r2SCAN+rVV10 gives Co_5 on clean Si(100)-p(2×2) with buckled dimers (remark: this method missed its lab check; reactions weren't searched for, so a lower one may exist) an energy of the surface-bond-breaking configuration relative to the lowest-energy intact configuration of -0.76 eV.
r2SCAN+rVV10 predicts that W 3-atom cluster on α-cristobalite SiO$_2$(101) with 4.9 F per square nanometre (remark: this method missed its lab check; reactions weren't searched for, so a lower one may exist) has an energy of the surface-bond-breaking configuration relative to the lowest-energy intact configuration of -1.82 eV.